formula	system	functional	remark	result
4H-polytype SiC, (000$\bar{1}$) surface with bilayer steps, remaining dangling bonds terminated by H	reaction SiH3* + H* → SiH2* + H2(g) (elimination from an adsorbed fragment; the group's H leaves with the other site's H, and its Si atom bonds to that site) at an atom of a step's edge and a top atom bonded to it (Si-SiH3 and C-H), in-plane supercell area 2.62 nm²	r2SCAN+rVV10	-	Bader charge of the reacting C atom at the transition state -2.64 e; Bader charge of the reacting Si atom at the transition state 2.49 e
α-cristobalite SiO$_2$(101) with 4.9 single Si-OH groups per nm²	reaction O-SiH(NMe2)2* + O3 → O-SiH(NMe2)(NMeCH2-OOOH)* (oxidant's insertion; following O-H* + SiH(NMe2)3 → O-SiH(NMe2)2* + HNMe2; the grafted Si is bonded to one O of the surface), in-plane supercell area 1.63 nm²	r2SCAN+rVV10	the saddle covers only a later part of the step; the saddle may be that of another motion	Bader charge of the reacting C atom at the transition state 0.80 e; Bader charge of the reacting H atom at the transition state 0.58 e
bare Mo(110)	reaction toluidine → C7H8N* + H* (by C-H scission; toluidine = p-toluidine), 1.12 nm² cell	r2SCAN+rVV10	-	Bader charge of the reacting C atom at the transition state -0.13 e; Bader charge of the reacting H atom at the transition state -0.21 e
clean Pt(111)	reaction Hf(NMe2)4 → C8H23HfN4* + H* (by C-H scission; Hf(NMe2)4 = tetrakis(dimethylamido)hafnium) at a full inhibitor layer of 3-hexyne (bound by hexyne → C6H9* + ½ H2; 3.0 per nm²), less one molecule per cell,, in-plane cell area 1.67 nm²	r2SCAN+rVV10	-	Bader charge of the reacting C atom at the transition state 0.60 e; Bader charge of the reacting H atom at the transition state -0.04 e
clean Ru(0001)	reaction Ru(tmm)(CO)3 → Ru(tmm)(CO)2* + CO* (Ru(tmm)(CO)3 = tricarbonyl(trimethylenemethane)ruthenium) at a full inhibitor layer of isopropanol (bound by iPrOH → C3H7O* + ½ H2; 3.8 per nm²), less one molecule per cell,, in-plane cell area 1.57 nm²	r2SCAN+rVV10	an unconfirmed saddle; the inhibitors move aside, over an unknown barrier	Bader charge of the reacting C atom at the transition state 0.73 e
clean W(110)	reaction Hf(MeCp)2Me(OMe) → C14H19HfO* + H* (by C-H scission; Hf(MeCp)2Me(OMe) = methoxo(methyl)bis(methylcyclopentadienyl)hafnium) at a full inhibitor layer of pyridine (bound by pyridine → C5H4N* + ½ H2; 4.7 per nm²), less one molecule per cell,, in-plane cell area 1.48 nm²	r2SCAN+rVV10	the reference layer relaxed to a lower form	Bader charge of the reacting C atom at the transition state 0.43 e; Bader charge of the reacting H atom at the transition state -0.28 e
clean Cu(111)	reaction Et2S → C4H9S* + H* (by C-H scission; Et2S = diethyl sulfide), in-plane cell area 0.88 nm²	r2SCAN+rVV10	-	Bader charge of the reacting C atom at the transition state -0.24 e; Bader charge of the reacting H atom at the transition state -0.10 e
amorphous Si$_3$N$_4$ with 4.3 NH$_2$ and 4.3 NH per 100 Å² of surface	reaction [C4H6O2]H* + RuO4 → [C4H6O2]ORuO2(OH)* at a full inhibitor layer of butanoic acid (bound by nPrCOOH + NH2* → C4H7O2* + NH3; 4.3 per nm²), less one molecule per cell,, in-plane cell area 1.16 nm²	r2SCAN+rVV10	one patch of a glass that a learned potential made; the slab has a lower form	Bader charge of the reacting C atom at the transition state -0.07 e; Bader charge of the reacting H atom at the transition state 0.41 e